Fe₂Eu₂LiN₃ (C2/c, monoclinic) was studied in HSE06, where its computed Eg (direct) equals 0.69 eV.

BiIn₂Ca₈ (C2/m, monoclinic) was studied in r²SCAN, where its computed fundamental gap including spin–orbit effects equals 0.00 eV.

In₂ZnPd₃ (P4/mmm, tetragonal) was studied in r²SCAN, where its Pd 4d PDOS at EF (states/eV/Pd atom) equals 0.21, its Zn 3d PDOS at EF (states/eV/Zn atom) equals 0.008, its In 5s PDOS at EF (states/eV/In atom) equals 0.080 and its In 5p PDOS at EF (states/eV/In atom) equals 0.32.

Within r²SCAN, Al₃Pd₁₂Mg (P4/mmm, tetragonal) is found to have an average QTAIM atomic volume of Mg of 5.4 Å³, an average QTAIM atomic volume of Pd of 17.3 Å³ and an average QTAIM atomic volume of Al of 7.2 Å³.

Pt2PdIn (P21/m) was studied in r²SCAN, where its σ_abs/V for a small spherical nanoparticle in water at λ = 400–700 nm equals 18 μm²/μm³ and its σ_abs/V for a small spherical nanoparticle in water at λ = 700–1350 nm equals 4.4 μm²/μm³.

Sn₂ZnY (P4/mmm, tetragonal) was studied in r²SCAN, where its mean atomic volume equals 23.1 Å3/atom.

Zn₅Au₅Sr₂ (Pmmm, orthorhombic) was studied in r²SCAN, where its ε2 at 3 eV excluding the intraband (Drude) term equals 4.4 and its ε2 at 5 eV excluding the intraband (Drude) term equals 5.4.

Pt₄CuS₈ (R3̄m, rhombohedral) was studied in r²SCAN, where its absorptive part ε2 of the interband dielectric function averaged from 800 to 2500 nm equals 11.

K₂TeO₄ (Fddd, orthorhombic) was studied in r²SCAN, where its energy separation between the two highest valence bands equals 0.00 eV.

Within r²SCAN, Rb₃AsF₆Cl₂ (C2/m, monoclinic) is found to have an electron DOS mass mde of 1.0 m_e, a CB effective density of states at room temperature of 2.5e+19 cm⁻³, an energy separation between the two lowest conduction bands of 1.61 eV, a mh* of 6.2 m_e, a mdh* of 5.8 m_e and a valence band effective density of states Nv at room temperature of 3.5e+20 cm⁻³.

Within r²SCAN, CoRu3As8 (P2/m) is found to have an average QTAIM atomic volume of Co of 11.1 Å³, an average QTAIM atomic volume of Ru of 15.5 Å³ and an average QTAIM atomic volume of As of 17.5 Å³.

Cr₅S₄ (I4/m, tetragonal) was studied in r²SCAN, where its ΔHf equals -0.73 eV per atom.

Within r²SCAN, BaGe₂O₅ (Cmce, orthorhombic) is found to have a B/G of 1.80, a vl of 5.67 km/s, a transverse speed of sound of 3.20 km/s, a vm of 3.56 km/s, a characteristic Debye temperature Θ of 459 K and a minimum lattice contribution to the thermal conductivity of 1.3 W/m-K.

Within r²SCAN, RhU₂C₂ (I4/mmm, tetragonal) is found to have a ρλ product along the least favorable axis of 30.7 ×10⁻¹⁶ Ω m² and a transport spin polarization of 10 %.

Within r²SCAN, Cu₂YLiAs₂ (P3̄m1, trigonal) is found to have a ρλ product along the least favorable axis of 120 ×10⁻¹⁶ Ω m².

BaLaAu3 (Cmcm) was studied in r²SCAN, where its ε2 at 3 eV excluding the intraband (Drude) term equals 6.0 and its ε2 at 5 eV excluding the intraband (Drude) term equals 6.8.